| crystal | space group | case | theory | remark | result |
|---|---|---|---|---|---|
| bare MgO(100) | - | ordered monolayer of the sulfonic acid C18H38O3S (R-SO3H → RSO3* + H*, R = octadecyl, H* on a surface anion), 3.79 molecules per nm², 1 per cell | r²SCAN+rVV10 on rev-vdW-DF2 geometries | not checked against measurements | ΔE_rxn per molecule (vs uncoated surface + gas, negative if favourable) -3.45 eV |
| ZnF₂ (110) with one ZnF₂ unit added | - | ligand transfer F* + AlCl(CH3)2 → Cl* + AlF(CH3)2, which hands Cl to the added Zn atom (originally bonded to 5 F), 1.65 nm² cell | r²SCAN+rVV10 | this method missed its lab check on barriers; a higher saddle may lie on the way | energy barrier from the adsorbed state 0.42 eV; ETS relative to the separated reactants -2.03 eV; energy barrier of the back reaction from the adsorbed products 0.40 eV |
| amorphous In-Ga-Zn oxide (In:Ga:Zn = 2:1:3) | - | O atom (bonded to 2 Ga and 2 Zn; 2.51 Å from the defect) at an O vacancy holding one H (charge -1; as H on metal; the missing O was bonded to 1 In, 1 Ga and 1 Zn; nearest metals Zn at 1.7 Å, Ga at 1.7 Å, In at 2.3 Å, In at 2.8 Å and Zn at 3.2 Å) | LAK on r²SCAN geometries | such values missed their lab check; a learned potential made the glass; it may ionize in a larger cell; metals trap two of the electrons, and in HSE06 such forms are almost never as stable as charge +1 | ¹⁷O quadrupole coupling C_Q (eQV_zz/h) 1.30 MHz |
| Ca-doped InP (F-43m, 3.1×10²⁰ cm⁻³, 1.56% of In sites substituted) | - | periodic array of neutral dopants, at the undoped r2SCAN+rVV10 lattice, no spin-orbit coupling | r²SCAN | not checked against measurements | EV − EF (undoped host with the same number of holes in jellium) 0.112 eV |
| Al₄AsSb₃ | P4̄3m, cubic | point defect Znᵢ, an ordered alloy | DD-RSH-CAM | a lower state may be missing; spin-orbit coupling matters here, and is left out; this method missed its lab check | donor level (+/0) above Ev 0.81 eV; donor level (+/0) below Ec 0.66 eV |
| transition state for cleaving the Ta-O bond of the TaO(OH)₂-OTaO(OH)₂ cluster model of Ta₂O₅ with water in aqueous solution | - | 4 further explicit waters, in pure water, hydrolysis; at this point: Ta-O breaks | ωB97M-V/SMD//B3LYP-D4 | - | Wiberg bond order (WBO) of the tantalum–oxygen bond to the leaving group 0.07; net atomic charge of the tantalum centre from intrinsic atomic orbitals 1.93 e; partial charge on the leaving oxygen from intrinsic atomic orbital analysis -0.82 e |
| amorphous In-Ga-Zn-O (In:Ga:Zn = 1:1:4) | - | In atom (bonded to 5 O; 2.90 Å from the defect) at interstitial H (charge -1; as H on metal; nearest metals Zn at 1.6 Å, Zn at 1.7 Å, In at 2.9 Å, In at 2.9 Å and Zn at 3.0 Å) | r²SCAN | such values missed their lab check, which had only other elements; a learned potential made the glass; usually not the lowest form at this charge | ¹¹⁵In C_Q 200 MHz; electric field gradient asymmetry parameter 0.55 |
| m-zirconium oxide | - | Hᵢ-Cl_{O} associate, charge -1, spin 1/2, on the O site with 3 Zr at a mean 2.09 Å, about C1 symmetry, nucleus: H with 2 Zr at 1.94 to 2.11 Å and 1 O at 2.20 Å, part of the defect, 3.52 Å from the atom with the most spin | DD-PBE0 on HSE06 geometries | - | ¹H isotropic hyperfine coupling constant -0.10 MHz; ¹H dipolar hyperfine coupling T (A∥ = a_iso + 2T) 1.31 MHz; spin density integrated over the atom's Voronoi cell 0.009 electrons |
| Si3N4 on the polar faces of Al0.25Ga0.75N | - | N atom (bonded to 2 H at 1.01 to 1.04 Å and 2 Si at 1.77 to 1.93 Å; 4.1 Å from the defect's centre; 1.4 Å into the amorphous Si3N4 from the interface at the N face (000-1) of Al0.25Ga0.75N) at an N vacancy (charge +3; 3.7 Å into the amorphous Si3N4 from the interface at the N face (000-1) of Al0.25Ga0.75N) in a stack | PBEsol ΔSCF on HSE06 geometries | atoms' shifts narrowly missed their lab check; one small model of the interface; includes a wider rearrangement of the stack; atoms move off their sites; a bond of the stack has broken; includes this model's interface dipole | N 1s XPS peak shift towards higher binding energy from the mean peak position inside defect-free Al₀.₂₅Ga₀.₇₅N 3.25 eV; initial-state contribution to the N 1s core-level shift relative to the mean line position inside defect-free Al₀.₂₅Ga₀.₇₅N 2.18 eV; N 1s core-level shift due to final-state screening, measured from the interior average of the Al₀.₂₅Ga₀.₇₅N with the defect absent 1.07 eV |
| amorphous-phase Ti₃₆Si₂₄C₄₀ | - | melt-quenched, atoms at rest | PBEsol + Kubo-Greenwood | the same calculation in r2SCAN missed its lab check on glasses; glasses richer in Si come out far too low; some light atoms bonded to each other; not fully relaxed; a learned potential made the glass | zero-temperature resistivity 230 μΩ·cm |
| sphalerite ZnSe | - | Zn-site B, q = +1 | PBEsol (partly with r²SCAN force constants) + T-matrix | not checked against measurements; the defect's scattering is probably a little low; a charged defect's resonance can depend on the cell's size | ν_res, lowest resonant scattering frequency of phonons, sharp or broad, from phase shifts 3.0 THz |
| La₂Si₂O₇ in the amorphous state | - | reaction La-O + NH3 → La-NH2 + H-O of one molecule with one La-O bond, at one 2.43 Å bond picked as typical, with the attacked La bonded to 8 O, and the leaving O to 1 Si and 2 La at angles of 108° and 157° to the bond | transition-state theory on r²SCAN+rVV10 | not checked against measurements; a learned potential made the glass; other bonds change too; the search is unsure in glasses with a metal; includes a lasting rearrangement of the glass; a higher saddle may lie on the way; no tunnelling or back reaction | log10 of the number of reactions per bond per second at 400 °C when equilibrated with the gas at 1 bar -5.0; log10 of the number of reactions per bond per second at 900 °C when equilibrated with the gas at 1 bar -0.8 |
| the aqueous cleavage of the Hf-N bond of Hf(OH)3-NHHf(OH)3 (a cluster model of the oxidised surface of a nitride of Hf) by H3PO4 | - | 3 further explicit waters, etchant at 1 mol/L, a path on which the metal first binds the new group | r²SCAN-D4/SMD//B3LYP-D4 | this method missed its lab check; another path, with a much lower barrier, may be taken instead; rough, as its top isn't a saddle; the metal has fewer neighbors than in many solids, so may react far more easily than its film; the metal may hold too few waters; ωB97M-V's barriers on metals are below measured ones; forms with a further bridge, which can be much lower, were left out | effective activation Gibbs energy at 25 °C (maximum rise above the lowest preceding minimum, reactants included) 59.1 kJ mol⁻¹; log10 of the per-bond transition state theory rate in s⁻¹ at 25 °C in 1 M etchant 2.4 |
| (001)Si/HfO₂ structure | - | O atom (bonded to 3 Hf at 1.98 to 2.27 Å; 3.7 Å from the defect's centre; 2.1 Å into the amorphous HfO2 from the interface) at an O vacancy (charge +2; 2.7 Å into the amorphous HfO2 from the interface) in a stack | HSE06 ΔSCF | atoms' shifts narrowly missed their lab check; one small model of the interface; includes a wider rearrangement of the stack; atoms move off their sites | O 1s chemical shift from the average binding energy in the bulk-like region of the amorphous HfO₂ in the absence of the defect 0.34 eV |
| amorphous gallium-zinc oxide (5:1 Ga:Zn) | - | Ga atom (bonded to 5 O; to 4 O without the defect; 3.32 Å from the defect) at interstitial H (charge -1; as a hydroxyl; nearest metals Ga at 2.2 Å, Zn at 2.5 Å, Ga at 2.5 Å, Ga at 2.7 Å and Ga at 3.1 Å) | r²SCAN | not checked against measurements; a learned potential made the glass; metals trap two of the electrons; includes a lasting rearrangement of the glass; without the cell's charged background, about 0.2 eV higher per unit of positive charge; with the core hole its sign may differ | ΔEB(Ga 1s, initial state) with respect to the pristine-film Ga average -0.27 eV; initial-state Ga 1s core-level binding energy shift relative to the same atom in the defect-free structure -0.28 eV |
| hydroxylated α-Al2O3(0001), with 15.3 bridging OH per nm² | - | O atom (in a molecule with no bond to the surface; bonded to C; accepting 2 H bonds from O) of intact adsorbed tBuCOOH, coverage 0.73 per nm² | r²SCAN ΔSCF on r²SCAN+rVV10 geometries | not checked against measurements | core-level O 1s binding-energy shift (relative to O bonded to C in gaseous tBuCOOH) -1.46 eV; initial-state part of the O 1s shift (relative to O bonded to C in gaseous tBuCOOH) -0.38 eV; final-state (screening) part of the O 1s shift (relative to O bonded to C in gaseous tBuCOOH) -1.08 eV |
| monoclinic hafnium dioxide | P2₁/c, monoclinic | Sn_{Hf}-C_{O} associate, charge -1, spin 1/2, on the O site with 4 Hf at a mean 2.20 Å, about C1 symmetry, nucleus: Hf with 6 O at 2.03 to 2.28 Å and 1 C at 2.24 Å, 2.24 Å from the atom with the most spin | DD-PBE0 on HSE06 geometries | this charge is never the stable one; the isotropic part lacks core polarization | isotropic hyperfine coupling constant of ¹⁷⁷Hf 64.8 MHz; dipolar ¹⁷⁷Hf hyperfine coupling constant T (A∥ = a_iso + 2T) 8.08 MHz |
| fluorinated wurtzite-phase ZnO(101̄0) carrying 11.9 F/nm² | - | surface Zn atom (bonded to 3 O and 2 F; 1.4 Å below the adsorbate-free surface's top heavy atom) beside intact adsorbed aniline, coverage 0.75 per nm² | r²SCAN ΔSCF on r²SCAN+rVV10 geometries | its lab check passed, but had no case like this; the surface is metastable, as it has a lower form; a bond of the surface opens | Zn 2p3/2 core-level shift with respect to the substrate line 0.16 eV; initial-state component of the Zn 2p3/2 binding energy shift with respect to the substrate line -0.52 eV; Zn 2p3/2 core-level shift from the substrate line (final-state part only) 0.68 eV |
| MgO₂Zn | Pmc2₁, orthorhombic | point defect Ga_{Mg}, an ordered alloy | r²SCAN | - | nearest-neighbor Ga-O distance (charge state +1) 1.86 Å; gallium displacement from the lattice site in the +1 charge state 0.02 Å |
| iPrOH adsorbed on a free monolayer of WS2 | - | coverage 0.72 per nm², intact | r²SCAN+rVV10 | - | minimum nonbonded H(ads)···S(surf) distance 2.83 Å |
| β-Si3N4(0001) with 6.0 OH and 6.0 NH per nm² | - | gain peak (mostly the O-H stretch of hydrogen-bonded OH bonded to Si) in the infrared difference spectrum (after less before, reacting groups only, field normal to the surface, 20 cm-1 line width) of the step O-H* + Hf(NMe2)4 → O-Hf(NMe2)3* + HNMe2, 1.5 nm² cell | r²SCAN+rVV10 | such values missed their lab check in r2SCAN+rVV10; the product may have lower forms | harmonic vibrational frequency 3471 cm-1 |
| second TS in the Ti-O bond-breaking reaction of the TiO₂ model cluster Ti(OH)₂F-OTi(OH)₃ with HF₂⁻(aq) | - | 3 further explicit waters, etchant at 1 mol/L, a path on which the metal first binds the new group; at this point: Ti-F forms | ωB97M-V/SMD//B3LYP-D4 | - | Wiberg index for the partially formed Ti-F bond 0.06 |
| a-SiO₂ with OH coverage of 4.1 nm⁻² | - | surface O atom (bonded to Si, and to Ta of the adsorbate; accepting an H bond from O; 0.2 Å below the adsorbate-free surface's top heavy atom; one of 2 alike) beside the adsorbed product of the step O-H* + O-Ta(NMe2)4* → (O)2Ta(NMe2)3* + HNMe2 (earlier: Ta(NMe2)5 binds at O-H and loses NMe2 as HNMe2), coverage 0.69 per nm² | r²SCAN+rVV10 | one small patch, and a learned potential made the glass; the surface is metastable, as it has a lower form; the product may have lower forms | O–Si bond length 1.59 Å; O–Ta bond length to the adsorbate 2.10 Å; acceptor···H separation in the H bond accepted from O–H 1.82 Å |
| amorphous indium-gallium oxide (1:5 In:Ga) | - | O atom (bonded to 3 Ga; 3.65 Å from the defect) at interstitial H (charge +1; as a hydroxyl; nearest metals Ga at 2.3 Å, Ga at 2.5 Å, Ga at 2.5 Å, Ga at 2.7 Å and Ga at 3.2 Å) | r²SCAN | such values missed their lab check; a learned potential made the glass | ¹⁷O quadrupole coupling C_Q (eQV_zz/h) 5.50 MHz; electric field gradient asymmetry parameter 0.18 |
| wurtzite AlN | P63mc | Os on Al's site, charge +2, spin 1/2, about Cs symmetry, nucleus: Al with 4 N at 1.87 to 1.95 Å, 3.25 Å from the atom with the most spin, mean of 2 alike | HSE | the isotropic part lacks core polarization | smallest-magnitude principal value of the ²⁷Al hyperfine tensor 3.87 MHz; intermediate-magnitude principal component of A(²⁷Al) 4.57 MHz; principal ²⁷Al hyperfine coupling of largest magnitude 10.1 MHz |
| reaction Al(N(CH3)2)* + H* → Al* + HN(CH3)2* on Al-terminated D023-ZrAl3(110) | - | - | r²SCAN+rVV10//rev-vdW-DF2 | the same calculation in rev-vdW-DF2 missed its lab check; the saddle is only one stage's, and another may be higher; DFT didn't follow the whole path | activation energy relative to the separately adsorbed reactants 1.78 eV |
| diamond cubic Si | Fd-3m | Ge on Si's site next to interstitial Cl, net spin 0 μB at charge +1 and 1 μB at charge 0 | HSE | the pair isn't bound at some charges; depends on the cell's size | ΔQ in the one-dimensional configuration coordinate diagram (+1/0) 1.20 amu^½ Å; largest atom displacement on changing charge state, +1/0 0.16 Å |
| Nb-substituted Cu(100) (one host atom replaced in the top layer) | - | - | RPBE on rescaled rev-vdW-DF2 geometries | the same calculation in rev-vdW-DF2 missed its lab check on pure metals | formation energy of substitutional Nb on the Cu site (referenced to the elemental solids) 1.87 eV; E_seg (vs. equivalent site 5.4 Å deep, negative when this site is preferred) 0.80 eV |
| hafnium zirconate (HfZrO₄) | Pc, monoclinic | Y_{Zr}-Ta_{Hf} associate, polar orthorhombic phase, Hf and Zr in alternate (001) planes, charge +1, spin 1/2, about C1 symmetry, nucleus: Zr with 7 O at 1.98 to 2.32 Å, 3.1 Å from the atom with the most spin | r²SCAN on HSE06 geometries | a lower, rearranged state exists | ⁹¹Zr nuclear quadrupole coupling constant (NQCC) 30.0 MHz; spin density integrated over the atom's Voronoi cell -0.006 electrons |
| C₂H₅ adsorbed on a (0001) ruthenium surface already carrying 1.9 ethylcyclopentadienyl ligands per square nanometer | - | 1.59 nm² cell | rev-vdW-DF2 | this method missed its lab check on clean surfaces | formation energy ΔEf with respect to gaseous CH₄ and H₂ 1.10 eV |
| amorphous In-Ga-Zn oxide (In:Ga:Zn = 1:3:2) | - | Ga atom (bonded to 5 O; to 4 O without the defect; 3.49 Å from the defect) at an O vacancy (charge +2; the missing O was bonded to 2 Ga and 1 Zn; nearest metals Ga at 1.9 Å, Zn at 2.6 Å, Ga at 2.6 Å, Ga at 3.3 Å and Zn at 3.4 Å) | r²SCAN | such values missed their lab check; a learned potential made the glass | gallium-71 quadrupolar coupling C_Q -8.8 MHz; electric field gradient asymmetry parameter 0.45 |
| amorphous indium-gallium oxide (1:2 In:Ga) | - | O atom (bonded to 1 In and 2 Ga at 1.79 to 2.11 Å), defect-free, quenched sample 7 | HSE06 on r²SCAN geometries | such values missed their lab check; a learned potential made the glass | ¹⁷O quadrupole coupling C_Q (eQV_zz/h) 5.71 MHz |